Simulation summary

| Crystal | Space group | observed | Method | Result |
|---|---|---|---|---|
| CsLiY2O4 | P63/mmc | - | r2SCAN | mass per unit volume 4.73 g/cm³; atomisation energy per atom 5.70 eV per atom |
| perovskite barium zirconium trisulfide | - | - | r²SCAN+rVV10 | mass per unit volume 4.43 g/cm³; atomisation energy per atom 5.65 eV per atom |
| TlInO2Cl2 | P2/c | - | r²SCAN+rVV10 | mass per unit volume 5.82 g/cm³; energy relative to competing phases 31 meV per atom; atomisation energy per atom 3.52 eV per atom |
| BaSO4 (barium sulphate) | #121 | BaSO4 (Pnma): cohesive energy 2929 kJ/mol (298 K, standard enthalpy of atomisation); BaSO4 (barite, Pnma): density 4.5 g/cm³ (pure) | r2SCAN | mass per unit volume 3.88 g/cm³; energy relative to competing phases 48 meV per atom; atomisation energy per atom 5.13 eV per atom |
| PbCdO3 | #161 | - | r²SCAN+rVV10 | mass per unit volume 8.97 g/cm³; atomisation energy per atom 3.76 eV per atom; DOS at E_F 0.007 per eV per atom |
| α-Ta2C | P-3m1 | density 15.1 g/cm³ (298 K); Ta2C (hexagonal): cohesive energy 8.58 eV per atom (atomization energy from thermochemical data at 298 K) | r2SCAN | mass per unit volume 14.99 g/cm³; atomisation energy per atom 8.54 eV per atom; DOS at E_F 0.21 per eV per atom |
| Heusler Ni2NbAl | - | - | r2SCAN | mass per unit volume 7.49 g/cm³; energy relative to competing phases 19 meV per atom; atomisation energy per atom 5.28 eV per atom; DOS at E_F 0.54 per eV per atom |
| LuAgTe2 | #10 | LuAgTe2 (trigonal, CuScS2 type, P3m1): density 8.06 g/cm³ (X-ray) | r²SCAN+rVV10 | mass per unit volume 7.38 g/cm³; energy relative to competing phases 33 meV per atom; atomisation energy per atom 4.13 eV per atom |
| TlZrF5 | #14 | density 6.12 g/cm³ (single crystal) | r2SCAN | mass per unit volume 6.18 g/cm³; energy relative to competing phases -18 meV per atom; atomisation energy per atom 5.23 eV per atom |
| Ni2Pt6Al | #162 | - | PBE | mass per unit volume 16.77 g/cm³; atomisation energy per atom 5.45 eV per atom; DOS at E_F 1.06 per eV per atom |
| Sr2SiSe4 | P21 | - | r²SCAN+rVV10 | mass per unit volume 4.45 g/cm³; energy relative to competing phases -37 meV per atom; atomisation energy per atom 4.41 eV per atom |
| BaCu2O2 | I41/amd | - | r2SCAN | mass per unit volume 5.98 g/cm³; energy relative to competing phases -4 meV per atom; atomisation energy per atom 4.60 eV per atom |
| ordered Ba0.5Sr0.5Cu4 | #63 | - | PBE | mass per unit volume 6.51 g/cm³; energy relative to competing phases 15 meV per atom; atomisation energy per atom 3.22 eV per atom; DOS at E_F 0.43 per eV per atom |
| Ca26CrS27 | #139 | - | r2SCAN | mass per unit volume 2.64 g/cm³; energy relative to competing phases 15 meV per atom; atomisation energy per atom 4.93 eV per atom |
| NdThP3Se | P21/m | - | r2SCAN | mass per unit volume 6.51 g/cm³ |
| Ra2ScGaO5 | #194 | - | r2SCAN | mass per unit volume 7.06 g/cm³; energy relative to competing phases -21 meV per atom; atomisation energy per atom 5.61 eV per atom |
| ThVN3 | #161 | - | r2SCAN | mass per unit volume 9.07 g/cm³; energy relative to competing phases 5 meV per atom; atomisation energy per atom 6.48 eV per atom |
| AcCuSi3 | #107 | - | r2SCAN | mass per unit volume 6.61 g/cm³; atomisation energy per atom 4.65 eV per atom; DOS at E_F 0.372 per eV per atom |
| CaSnSiO5 | C2/c | density 4.3 g/cm³ (malayaite) | r2SCAN | mass per unit volume 4.52 g/cm³; energy relative to competing phases -3 meV per atom; atomisation energy per atom 5.78 eV per atom |
| W4TcP5 | #38 | - | PBEsol | mass per unit volume 11.61 g/cm³; DOS at E_F 0.48 per eV per atom |
| ErLuNi2I | #186 | - | r2SCAN | mass per unit volume 8.72 g/cm³; energy relative to competing phases 71 meV per atom; DOS at E_F 0.74 per eV per atom |
| YOF (yttrium oxide fluoride) | #70 | YOF (phase not stated): density 5.18 g/cm³ | PBEsol | mass per unit volume 5.27 g/cm³ |
| Os2Ir2Pt | #156 | - | r2SCAN | mass per unit volume 22.21 g/cm³; energy relative to competing phases 48 meV per atom; atomisation energy per atom 7.19 eV per atom; DOS at E_F 0.92 per eV per atom |
| EuZnAsF | #166 | - | r2SCAN | mass per unit volume 6.56 g/cm³; energy relative to competing phases 36 meV per atom; atomisation energy per atom 3.88 eV per atom |
| CeThN2BrCl | #99 | - | r2SCAN | mass per unit volume 7.13 g/cm³; atomisation energy per atom 5.87 eV per atom |
| Li4MoO5 | #2 | - | r2SCAN | mass per unit volume 3.85 g/cm³; energy relative to competing phases 11 meV per atom; atomisation energy per atom 4.90 eV per atom |
| Pd4Hg | #87 | - | r2SCAN | mass per unit volume 13.10 g/cm³; energy relative to competing phases 1 meV per atom; atomisation energy per atom 3.51 eV per atom; DOS at E_F 1.07 per eV per atom |
| TiAuSn | #216 | - | r²SCAN+rVV10 | mass per unit volume 9.56 g/cm³; energy relative to competing phases 119 meV per atom; atomisation energy per atom 4.34 eV per atom; DOS at E_F 1.50 per eV per atom |
| Rb3MoO4(OH) | #5 | - | r2SCAN | mass per unit volume 3.81 g/cm³; energy relative to competing phases 23 meV per atom; atomisation energy per atom 4.43 eV per atom |
| ordered Mg0.2Zn0.8Cl2 | #166 | - | r²SCAN+rVV10 | mass per unit volume 3.35 g/cm³; energy relative to competing phases 14 meV per atom; atomisation energy per atom 3.01 eV per atom |
| SrCaZnF6 | #36 | - | LDA | mass per unit volume 4.40 g/cm³ |
| NaCu3Ge2O6 | #12 | - | r2SCAN | mass per unit volume 5.69 g/cm³; atomisation energy per atom 4.48 eV per atom |